When orthorhombic magnesium silicon nitride (space group No. 33) is calculated with DFT (PBE), the volume is 10.8 Å³/atom.
We ran HSE06@PBE on ordered CdSe0.25Te0.75 (space group No. 25) and found that its calculated band gap is 1.20 eV.